- ZrHg3 (Pm-3m): vdW-DF-cx density of states within about 0.2 eV of the Fermi level 0.856 states/eV per atom